Calculations on IrVO5 (C2/c) with r2SCAN yield a largest atomic moment of 0.31 μB, a magnetisation of 0.00 T and a lead of parallel spins over the best other order of -5 meV per magnetic atom. Calculations on tetragonal CdMnAl<sub>4</sub>Se<sub>8</sub> (No. 81) with r2SCAN+rVV10 yield a largest atomic moment of 4.32 μB, a magnetisation of 0.00 T and a lead of parallel spins over the best other order of -3 meV per magnetic atom.